At the HSE06 level, BaScSiF (No. 129) (+1.5% equibiaxial strain in (100), other strain components zero) shows a mean nearest-neighbour distance of 2.704 Å, a shortest center-to-vertex distance in the Ba coordination polyhedron of 2.700 Å and a largest Ba–ligand distance in the first coordination shell of 2.728 Å. At the PBEsol level, WVTiC3 (No. 174) shows an isotropic aggregate V_S of 3.864 km/s and a θ_D from the mean sound velocity of 597.8 K. At the r2SCAN level, ordered YSc0.5Al0.5N2 (No. 47) (remark: doubtful) shows a CBM effective mass of 0.28 m_0. At the optB88-vdW level, Cd3PbS3Te (No. 156) shows a CBM effective mass of 0.19 m_0.